Computed values

| Compound | Case | Method | Remark | Result |
|---|---|---|---|---|
| a-InGaZnO4 (cooling rate 3 K/ps) | O atom (neighbours Ga at 1.83 Å (which has 4 O), Ga at 1.87 Å (5 O), In at 2.22 Å (5 O); 3.32 Å from the defect) at an O vacancy (charge 0; the missing O was bonded to 2 In and 1 Zn; nearest metals In at 1.8 Å, In at 1.9 Å, Zn at 2.0 Å, Ga at 3.0 Å and Zn at 3.4 Å) | LAK ΔSCF on r2SCAN geometries | not checked against measurements; a learned potential made the glass | O 1s core-level binding energy shift relative to the O average in the defect-free film -0.60 eV |
| dried amorphous SiO2, with strained, exposed Si and 1.4 free OH per nm² | O atom (bonded to C and Hf, and to Si of the surface; O-C 1.43 Å, O-Hf 2.09 Å, O-surface Si 1.85 Å) of intact adsorbed Hf(OMe)4, coverage 0.69 per nm² | PBEsol ΔSCF on r2SCAN+rVV10 geometries | not checked against measurements; one small patch, and a learned potential made the glass; the surface is metastable, as it has a lower form; at best metastable, as a reacted form is lower | E_B(O 1s) − E_B(O 1s of O bonded to C and Hf in Hf(OMe)4 gas) 1.95 eV |
| nitrided SiO2 film on the Si(110) substrate | O atom (bonded to 2 Si at 1.64 to 1.65 Å with an angle of 127°; 6.1 Å into the amorphous SiO2 from the interface) in a stack | HSE06 ΔSCF | atoms' shifts narrowly missed their lab check; one small model of the interface | core-level shift (CLS) of O 1s from its mean binding energy at interior sites of the amorphous SiO2 0.04 eV |
| Si(111) slab with every first-layer Si singly terminated by H | O atom (in Cl2HMoO2; bonded to Mo) of reacted MoO2Cl2 (split into Cl2MoO (on H and Si) and O (on Si)), at a coverage of 0.87/nm² | HSE06 ΔSCF on r2SCAN+rVV10 geometries | not checked against measurements; other products may be lower; less sure, as electrons probably drifted into a level that the hole pulls down | E_B(O 1s) − E_B(O 1s, O bonded to Mo in MoO2Cl2 gas) -2.86 eV |